DFT results

RuK₄N₆O₁₂ (space group R3̄), neutral potassium vacancy (site 1 of 2), 46-atom supercell, referenced to the pure elements / DFT (PBEsol) (remark: doubtful) / defect formation energy 4.60 eV
GaSc₂Y₃N₆ (space group Cm), neutral scandium-on-yttrium antisite defect (site 2 of 3), 36-atom supercell, referenced to the pure elements / mBEEF (remark: doubtful: it includes the strain energy of another functional's geometry) / defect formation energy -0.12 eV
GaIn₆PAs₆ (space group R3m), neutral interstitial oxygen, 42-atom supercell, referenced to the pure elements / mBEEF (remark: doubtful: it includes the strain energy of another functional's geometry) / defect formation energy -1.03 eV
NpB₂C (space group R3̄m), neutral boron-on-carbon antisite defect, 24-atom supercell, referenced to the pure elements / r2SCAN meta-GGA (remark: doubtful: it includes the strain energy of another functional's geometry) / defect formation energy 0.67 eV
Ni₄Pt₄Ge₅Si₃ (space group Cm), neutral germanium vacancy (site 3 of 4), 32-atom supercell, referenced to the pure elements / HSE06 hybrid DFT (remark: doubtful: it includes the strain energy of another functional's geometry) / defect formation energy 1.29 eV
Ga₄In₃As₇ (space group R3), neutral arsenic vacancy (site 1 of 3), 28-atom supercell, referenced to the pure elements / DFT (PBEsol) / defect formation energy 2.60 eV
NiPd₉Ta₂ (space group P4/mmm), neutral tantalum-on-nickel antisite defect, 48-atom supercell, referenced to the pure elements / SevenNet-l3i5 (machine-learned potential) / defect formation energy -1.51 eV
Al₄Cu₂Ir (space group Cmmm), neutral iridium vacancy, 28-atom supercell, referenced to the pure elements / vdW-DF2 (remark: doubtful: it includes the strain energy of another functional's geometry) / defect formation energy 2.58 eV
CuAg₄Mg₅ (space group P4/mmm), neutral silver vacancy (8-fold site), 40-atom supercell, referenced to the pure elements / r2SCAN+D4 (remark: doubtful: it includes the strain energy of another functional's geometry) / defect formation energy 0.88 eV
BaAgI3 (space group C2/m), neutral Ba vacancy, 30-atom cell, from the pure elements / SOGGA (remark: doubtful: it includes the strain energy of another functional's geometry) / defect formation energy 6.48 eV
La₃MgO (space group Pm3̄m), neutral oxygen vacancy, 40-atom supercell, referenced to the pure elements / DFT-LDA (remark: doubtful: it includes the strain energy of another functional's geometry) / defect formation energy 7.20 eV
InAu₈ (space group C2/m), neutral interstitial hydrogen, supercell size: 27 atoms, chemical potential limit: In-rich / GAM (remark: doubtful: it includes the strain energy of another functional's geometry) / defect formation energy 1.68 eV
ScZr4N (space group P-1), neutral H interstitial, 36-atom cell, from the pure elements / HSE06 hybrid DFT (remark: doubtful: it includes the strain energy of another functional's geometry) / defect formation energy -1.10 eV
ZnHg₂CdTe₄ (space group P1), neutral cadmium-on-mercury antisite defect (site 1 of 2), 32-atom supercell, referenced to the pure elements / HSE06 hybrid DFT (remark: doubtful: it includes the strain energy of another functional's geometry) / defect formation energy -0.64 eV
SnCd₄GeO₈ (space group C2/m), neutral oxygen vacancy (next to 3 Cd and 1 Sn), 28-atom supercell, referenced to the pure elements / DFT-LDA (remark: doubtful: it includes the strain energy of another functional's geometry) / defect formation energy 3.22 eV
AlInCu₂Pt₂Ti₂ (space group P4̄m2), neutral copper vacancy, 32-atom supercell, referenced to the pure elements / r2SCAN+SOC (remark: doubtful: it includes the strain energy of another functional's geometry) / defect formation energy 0.00 eV
BiInTi₄N₂ (space group P6̄m2), neutral bismuth-on-titanium antisite defect (site 2 of 2), 32-atom supercell, referenced to the pure elements / PET-OMAD-S (machine-learned potential) / defect formation energy 4.84 eV
AlGa₃P₂Sb₂ (space group Pm), neutral phosphorus-on-antimony antisite defect (next to 4 Ga), 32-atom supercell, referenced to the pure elements / SevenNet-l3i5 (machine-learned potential) / defect formation energy -0.54 eV
Ga₃Mg (space group I4/mmm), neutral gallium vacancy (site 1 of 2), supercell size: 36 atoms, chemical potential limit: Mg-rich / DFT-LDA (remark: doubtful: it includes the strain energy of another functional's geometry) / defect formation energy 0.28 eV
AlGa₅InAs₇ (space group R3m), neutral interstitial fluorine, 42-atom supercell, referenced to the pure elements / SevenNet-0 (machine-learned potential) / defect formation energy -2.82 eV
ZrTi2In5 (space group I4/mmm), neutral In vacancy (next to 6 In, 4 Ti and 2 Zr), 32-atom cell, from the pure elements / PET-MAD-S 1.6 (machine-learned potential) / defect formation energy 1.67 eV
TiNbCSn (space group P3̄m1), neutral carbon vacancy (next to 6 Nb), 32-atom supercell, referenced to the pure elements / r2SCAN meta-GGA / defect formation energy 2.14 eV
HfZrNi4 (space group F-43m), neutral Hf-on-Ni antisite, 24-atom cell, from the pure elements / r2SCAN meta-GGA / defect formation energy 0.97 eV
MoZr₂Hf₂C₅ (space group R3m), neutral carbon vacancy (site 4 of 5), 30-atom supercell, referenced to the pure elements / HSE06 hybrid DFT (remark: doubtful: it includes the strain energy of another functional's geometry) / defect formation energy -0.91 eV
VMnIr2 (space group P4/mmm), neutral Ir-on-V antisite, 32-atom cell, from the pure elements / r2SCAN+rVV10 (remark: doubtful: it includes the strain energy of another functional's geometry) / defect formation energy 1.53 eV
TiNbCo4Al2 (space group P-4m2), neutral Al-on-Ti antisite, 32-atom cell, from the pure elements / TM (remark: doubtful: it includes the strain energy of another functional's geometry) / defect formation energy -0.16 eV
BiGaCo₂Nb₂ (space group I4̄2d), neutral cobalt vacancy, 24-atom supercell, referenced to the pure elements / MACE-MPA-0+D3(BJ) (machine-learned potential) / defect formation energy 2.04 eV
CuAgRuO₄ (space group Imma), neutral silver vacancy, 28-atom supercell, referenced to the pure elements / DFT (PBEsol) (remark: doubtful) / defect formation energy 0.37 eV
Co₂Hf (space group Fd3̄m), neutral cobalt vacancy, supercell size: 24 atoms, chemical potential limit: Hf-rich / DFT (PBEsol) (remark: doubtful: the cells may differ in a second way, such as a distortion that only some of them made, so their differences needn't come from the stated change) / defect formation energy 1.96 eV
PtZrSe₂Te₂ (space group P3̄m1), neutral tellurium self-interstitial, 24-atom supercell, referenced to the pure elements / rVV10 / defect formation energy 2.63 eV
Sc6C2PSe3 (space group P-1), neutral C vacancy, 36-atom cell, from the pure elements / DFT (PBEsol) / defect formation energy 1.50 eV
Al₃CrHf₃Ge₂ (space group P31m), neutral hafnium vacancy, 27-atom supercell, referenced to the pure elements / DFT (PBEsol) / defect formation energy 2.47 eV